Simulation summary

* Na₄H₃Cl [Pm3̄m]: PET-OMAD-S (machine-learned potential) formation energy -0.55 eV/atom